{"formula": "V2WTaSe8", "sg": "Imm2", "xc": "r2SCAN+D3(BJ)", "lattice constant a [angstrom]": 3.361, "unit cell dimension b [angstrom]": 25.39, "c lattice constant [angstrom]": 5.823}
{"formula": "VTa7C8", "sg": "P-1", "case": "N_C (site 4 of 4), 1 in 16", "xc": "PET-MAD-S 1.6 (machine-learned potential)", "ΔE_sub [eV]": -1.06}
{"formula": "Zr6AgGa", "sg": "Pm-3", "xc": "BEEF-vdW", "theoretical band-gap energy [eV]": 0.00}
{"formula": "Ti3AlN", "sg": "Cmcm", "xc": "BEEF-vdW", "density of states N(E) averaged over approximately E_F ± 0.4 eV [states/eV per atom]": 0.681}
{"formula": "Zr2Ni2Sb", "case": "(100) film, about 10 Å thick (on the ordered crystal's own axes), with Au for the outermost Ni", "xc": "PBEsol+DMFT", "theoretical band-gap energy [eV]": 0.00}
{"formula": "PbYb", "sg": "P4/mmm", "case": "(1 1 0) surface, 5.0 Å film", "xc": "HSE", "electron work function [eV]": 2.81}
{"formula": "ZnCoSrP", "sg": "P4/nmm", "case": "neutral Zn_Co, 32-atom cell", "xc": "r²SCAN", "density of states N(E) averaged over approximately E_F ± 0.4 eV [states/eV per atom]": 0.515, "spin polarisation of the electronic states near the Fermi level [%]": 6.50, "net magnetic moment of the simulation cell (spin only) [μB]": 3.792, "maximum site-projected spin moment [μB]": 0.699}
{"formula": "Y5As3", "sg": "P-31m", "case": "Si substituting for As, 1 in 18", "xc": "AM05", "remark": "doubtful: it includes the strain energy of another functional's geometry", "ΔE_sub [eV]": 1.07}
{"formula": "GeSiO4", "sg": "Pc", "case": "(0 1 0) surface, 21.2 Å film", "xc": "r²SCAN", "specific surface energy [J/m2]": 1.67}
{"formula": "B19 WIr", "sg": "Pmma", "xc": "r2SCAN+rVV10", "theoretical band-gap energy [eV]": 0.00}
{"formula": "MgGeO3", "case": "(110) film, about 8 Å thick, with Se for the outermost O", "xc": "GGA-PBEsol", "density of states N(E) averaged over approximately E_F ± 0.2 eV [states/eV per atom]": 0.096}
{"formula": "TiVAs", "sg": "P4/nmm", "case": "(100) surface, 5.3 Å film", "xc": "MS0", "electron work function [eV]": 4.00}
{"formula": "GaInSe2", "sg": "C2/m", "case": "two-dimensional (2D) nanosheet, 1 layer", "xc": "r2SCAN+D3(BJ)", "electron band mass [m0]": 0.18}
{"formula": "AlGaInP3", "sg": "Cc", "case": "neutral P_Al, 36-atom cell, from the pure elements", "xc": "r²SCAN", "formation energy [eV]": 3.53}
{"formula": "MoPAs", "sg": "C2/m", "xc": "HSE", "density of states N(E) averaged over approximately E_F ± 0.2 eV [states/eV per atom]": 0.139}
{"formula": "Bi6O3GeS5", "sg": "Cmme", "case": "middle pair", "xc": "r²SCAN", "remark": "doubtful", "net magnetic moment of the simulation cell (spin only) [μB]": 2, "maximum site-projected spin moment [μB]": 0.354}
{"formula": "AuCo2Sc4", "sg": "R-3m", "case": "(0001) surface, 21.3 Å film", "xc": "DFT-LDA", "theoretical band-gap energy [eV]": 0.00}
{"formula": "Cu2AgI4", "sg": "I-4", "case": "neutral Ag_Cu (site 2 of 2), 35-atom cell", "xc": "r²SCAN", "avg. 1NN radial relaxation around the defect (+ outward, − inward) [angstrom]": 0.213, "maximum change in position of a host atom [angstrom]": 0.216}
{"formula": "In2Sb2Se3Te3", "sg": "P1", "xc": "r2SCAN+D3(BJ)", "density of states N(E) averaged over approximately E_F ± 0.2 eV [states/eV per atom]": 0.238}
{"formula": "AlCuPtRh", "sg": "F-43m", "case": "Ni_Cu, 1 in 8", "xc": "r²SCAN", "lattice constant a [angstrom]": 5.968, "average of the 8 shortest interatomic distances from the doping site [angstrom]": 2.565, "volumetric strain based on volume per atom [%]": -0.052}
{"formula": "Sc2SbSe", "sg": "P-6m2", "case": "(11-20) surface, 9.8 Å film", "xc": "rev-vdW-DF2", "electron work function [eV]": 4.11}
{"formula": "Pt4Ta", "sg": "I4/m", "case": "(1 1 0) surface, 13.3 Å film", "xc": "r²SCAN", "electron work function [eV]": 4.97}
{"formula": "Mg4CaSrO6", "sg": "C2/m", "xc": "r²SCAN", "cell volume per atom [A^3/atom]": 11.8}
{"formula": "Rh3V", "sg": "P6_3/mmc", "case": "(0001) surface, 6.4 Å film", "xc": "r²SCAN", "⟨d_NN⟩ [angstrom]": 2.559, "slab thickness between the outermost nuclei [angstrom]": 4.224, "minimum interatomic distance [angstrom]": 2.512}
{"formula": "VPbAsO6", "sg": "P312", "case": "neutral Li_i, 27-atom cell", "xc": "r2SCANh", "remark": "doubtful", "theoretical widest band gap in the vicinity of the Fermi level [eV]": 0.441, "theoretical energy gap between occupied and unoccupied states [eV]": 0.000}
{"formula": "La5SiTe4", "sg": "I4/m", "case": "(0 0 1) surface, 12.7 Å film", "xc": "MACE-MPA-0 (machine-learned potential)", "specific surface energy [J/m2]": 0.41}
{"formula": "AlBeNa4Si4O12Cl", "sg": "I-4", "case": "Cd_Na, 1 in 8", "xc": "r²SCAN", "theoretical widest band gap in the vicinity of the Fermi level [eV]": 2.980, "theoretical energy gap between occupied and unoccupied states [eV]": 0.780}
{"formula": "GaPdRhBa2", "sg": "P4/nmm", "case": "(1 0 0) surface, 8.9 Å film", "xc": "HSE12", "electron work function [eV]": 2.61}
{"formula": "Bi4TeSeS", "sg": "P21/m", "xc": "r2SCAN+D3(BJ)", "enthalpy of mixing ΔH_mix from the R-3m end members Bi4Se2S and Bi4Te2S [meV per atom]": 3.301}
{"formula": "GaFe6Mn", "sg": "P-6m2", "xc": "HSE", "theoretical band-gap energy [eV]": 0.00}
{"formula": "HfPdGa2", "sg": "Pnma", "case": "(100) surface, 9.8 Å film", "xc": "rev-vdW-DF2", "electron work function [eV]": 4.49}
{"formula": "BaScCuTe3", "sg": "P21/m", "case": "(001) surface, 9.2 Å film", "xc": "HSE", "EA [eV]": 3.63}